Computed values

monoclinic RbPuO3Cl (P2_1/m) / r2SCAN+U / net magnetization: 0.33 Bohr magnetons per atom
monoclinic Cs6HCl3F2 (C2/m) / r2SCAN+rVV10 / nearest-neighbour bond length d(Cs–F): 3.04 Å / nearest-neighbour bond length d(Cs–H): 3.13 Å / nearest-neighbour bond length d(Cs–Cl): 3.36 Å
rhombohedral Mg2TaVO6 (R3) / r2SCAN+U / shear modulus μ: 85.0 GPa / Young's modulus: 222 GPa / Poisson coefficient: 0.30 / density: 5.91 g/cm3 / bulk modulus (K): 189 GPa / universal anisotropy: 0.23
HfSnSe3 (P21/m) / r2SCAN+rVV10 shifted to the HSE06 gap / theoretical blueshift of the absorption onset from the bandgap: 0.21 eV / threshold energy for direct absorption of 10 per micrometer: 1.86 eV / direct absorption coefficient at 589 nm: 23 per μm / theoretical maximum power conversion efficiency of a 0.5 μm thick solar cell from direct absorption: 6.1 %
rhombohedral Mg2Ni3Al (R-3m) / r2SCAN meta-GGA / ε′(633 nm): -10 / Im(ε) at 633 nm: 17
Na2WTe4O12 (C2/c) / r2SCAN meta-GGA / W 5d PDOS per atom integrated over occupied states: 3.1 / centre of gravity of the occupied W 5d states with respect to the top of the valence band: -4.41 eV / Te 5s PDOS per atom integrated over occupied states: 1.4 / centre of gravity of the occupied Te 5s states with respect to the top of the valence band: -8.08 eV / Te 5p PDOS per atom integrated over occupied states: 1.9 / centre of gravity of the occupied Te 5p states with respect to the top of the valence band: -4.34 eV
tetragonal VPd15In4 (P4/mmm) / r2SCAN meta-GGA / theoretical band-gap energy: 0.00 eV
Hf6FeRu5 (Immm) / r2SCAN meta-GGA / nearest-neighbour bond length d(Hf–Fe): 2.76 Å / nearest-neighbour bond length d(Hf–Ru): 2.77 Å
orthorhombic Cs2HgI (Cmcm) / r2SCAN+rVV10 / imaginary part of the dielectric constant due to interband transitions at 0.5 eV: 1.0 / imaginary part of the dielectric constant due to interband transitions at 0.75 eV: 1.4 / imaginary part of the dielectric constant due to interband transitions at 1 eV: 2.4 / imaginary part of the dielectric constant due to interband transitions at 1.25 eV: 2.9 / imaginary part of the dielectric constant due to interband transitions at 1.5 eV: 2.3 / imaginary part of the dielectric constant due to interband transitions at 2 eV: 1.9
tetragonal TaNb2Sn (P4_2/mmc) / r2SCAN meta-GGA / intraband plasma frequency: 3.46 eV / Fermi velocity v_F (rms): 2.78 ×10⁵ m/s / ρλ: 12.5 ×10⁻¹⁶ Ω m² / min. plasma freq.: 3.42 eV / largest principal plasma frequency: 3.55 eV / product of resistivity and electron mean free path along the most favourable axis: 11.8 ×10⁻¹⁶ Ω m²
orthorhombic BaMnN2 (Cmce) / r2SCAN meta-GGA / size of the Mn NMR quadrupolar coupling C_Q: 8.62 MHz / frequency of the uppermost Mn NQR line: 2.41 MHz
rhombohedral NaNbN2 (R-3m) / r2SCAN meta-GGA / shear modulus μ: 103 GPa / Young's modulus: 249 GPa / Poisson coefficient: 0.21 / density: 5.02 g/cm3 / bulk modulus (K): 133 GPa / universal anisotropy: 1.6
monoclinic C20H12Cl2HgN2 (P2/c) / r2SCAN+rVV10 / Bader partial charge averaged over N sites: -1.31 e / Bader partial charge averaged over H sites: 0.09 e / Bader partial charge averaged over Hg sites: 0.89 e / Bader partial charge averaged over C sites: 0.09 e / Bader partial charge averaged over Cl sites: -0.55 e
Mo2Co (I4/mcm) / r2SCAN meta-GGA / average QTAIM atomic volume of Mo: 14.9 Å³ / average QTAIM atomic volume of Co: 11.9 Å³
La3Ni2Ge7 (Cmmm) / r2SCAN meta-GGA / La 5d PDOS per atom integrated over occupied states: 2.3 / La 5d-band center vs. E_F (occupied states): -2.92 eV / La 4f PDOS per atom integrated over occupied states: 0.2 / La 4f-band center vs. E_F (occupied states): -1.64 eV / Ni 3d PDOS per atom integrated over occupied states: 8.9 / Ni 3d-band center vs. E_F (occupied states): -2.30 eV
TcCl2F5 (P-1) / r2SCAN+rVV10 / atomic volume: 18.7 Å^3/atom
monoclinic RbTlOsCl6 (C2) / r2SCAN+rVV10 shifted to the HSE06 gap / n_∞: 1.97 / electronic dielectric constant: 3.90 / 589 nm refractive index: 2.01 / double refraction at long wavelengths: 0.114 / birefringence value (Δn) at λ = 589 nm: 0.249 / threshold energy for direct absorption of 1 per micrometer: 1.57 eV
triclinic C19H13Cl2NO2S (P-1) / r2SCAN + spin-orbit coupling / band gap E_g including spin-orbit coupling (r2SCAN): 3.01 eV
monoclinic FeNi2Pt8 (C2/m) / r2SCAN meta-GGA / net magnetization: 0.73 Bohr magnetons per atom
tetragonal ZrCoNi2 (P4/mmm) / r2SCAN meta-GGA / imaginary part of the dielectric constant due to interband transitions at 3 eV: 25 / imaginary part of the dielectric constant due to interband transitions at 5 eV: 7.7
orthorhombic Ca3SeS2 (Immm) / r2SCAN meta-GGA / average QTAIM atomic volume of Ca: 13.5 Å³ / average QTAIM atomic volume of Se: 36.7 Å³ / average QTAIM atomic volume of S: 33.7 Å³
tetragonal Mn2Rh9Pd (P4/mmm) / r2SCAN meta-GGA / g(E_F): 1.20 per eV per atom
monoclinic SrCrO(AsO4) (C2/c) / r2SCAN+U / maximum sphere-projected spin moment: 2.28 μB / energy of the most stable non-altermagnetic spin configuration with respect to the most stable altermagnetic one: -1.5 meV per magnetic atom
hexagonal Ba5Ga2Al3Pb (P-6m2) / r2SCAN meta-GGA / Ba 5p PDOS per atom integrated over occupied states: 6.0 / Ba 5p-band center vs. E_F (occupied states): -14.05 eV / Ga 4s PDOS per atom integrated over occupied states: 1.4 / Ga 4s-band center vs. E_F (occupied states): -5.61 eV / Ga 4p PDOS per atom integrated over occupied states: 2.8 / Ga 4p-band center vs. E_F (occupied states): -1.75 eV